Q: What does PBEsol+U give for CuNbVO6 [P1] (remark: doubtful: it includes the strain energy of another functional's geometry)?
A: The energy of mixing from CuV2O6 and CuNb2O6 in the P-1 structure is 31.66 meV/atom.